First-principles data

Ge-site Ni (Ni_{Ge}) in α-quartz GeO2 in No. 152 was studied in r²SCAN (remark: this charge state isn't settled), where its Bader charge of the Ni atom in charge state +5 equals 1.42 e, its Bader charge of the Ni atom in charge state +3 equals 1.45 e, its Bader charge of the Ni atom in charge state 0 equals 1.64 e, its Bader charge of the Ni atom in charge state -1 equals 1.58 e and its Bader charge of the Ni atom in charge state -2 equals 1.33 e.